When V(CO3)2 (P21/c, #14) is calculated with HSE, the calculated bandgap is 2.60 eV. When Li3PaV2Te6 (C2/m) is calculated with r2SCAN+rVV10, the calculated bandgap is 0.96 eV. When La5Si3O13 (P63/m, #176) is calculated with HSE, the calculated bandgap is 0.47 eV. When La4BiSbAs2 (P2/m, #10) is calculated with r2SCAN+rVV10, the calculated bandgap is 0.00 eV. When AgIn3As2Te2 (P-4m2, #115) is calculated with HSE, the calculated bandgap is 0.42 eV. We ran HSE on Ag4Te3Se2 (C2/m, #12) and found that its calculated bandgap is 0.00 eV. We ran HSE on AgNpSbS4 (Imma, #74) and found that its calculated bandgap is 1.24 eV. We ran HSE on Na3Sc3RuO8 (R-3m) and found that its calculated bandgap is 2.05 eV. When Zn2CrV3O8 (R-3, #148) is calculated with HSE, the calculated bandgap is 2.73 eV. When Ti2NiAs (P21/m, #11) is calculated with r²SCAN, the calculated bandgap is 0.00 eV. We ran r²SCAN on AuAsO4 (I-4, #82) and found that its calculated bandgap is 2.40 eV. We ran r²SCAN on Sr6Ag3N (P21/c, #14) and found that its calculated bandgap is 0.00 eV.